First-principles data

## TiV2 intermetallic (P6_3/mmc), (10-10) slab, 8.7 Å thick
r²SCAN+D3(BJ) results
electron work function: 4.0 eV

## BiSbSi2O7 (C2)
BEEF-vdW results
formation energy from the elements: -2.1 eV atom⁻¹

## Ti2Cr2GaS8 (Imm2), neutral Ti vacancy, 26-atom cell
SCAN+rVV10 results
total spin magnetic moment of the cell: 9.979 μB
largest local spin magnetic moment μ_spin: 2.870 μB

## MgNbPt2 intermetallic (P4/mmm), neutral antisite Nb on the Mg sublattice, periodic cell with 32 atoms
PBEsol results
DOS within ~0.4 eV of EF: 0.554 states/eV per atom

## Hf3NbAl2 intermetallic (P-3m1), (10-10) slab, 8.3 Å thick
r²SCAN+D3(BJ) results
electron work function: 3.8 eV

## BaAg6In6 intermetallic (C2/m), neutral antisite Ba on the In sublattice (site 3 of 3), periodic cell with 26 atoms
r2SCAN results
DOS within ~0.4 eV of EF: 0.336 states/eV per atom

## Au3ZnSn3 (R-3), (0001) surface, 11.5 Å film
r2SCAN results
DOS within ~0.2 eV of EF: 0.406 states/eV per atom

## Ag2RhCl6 (R-3)
LDA results
remark: without LO-TO splitting
top zone-centre optical mode: 342 1/cm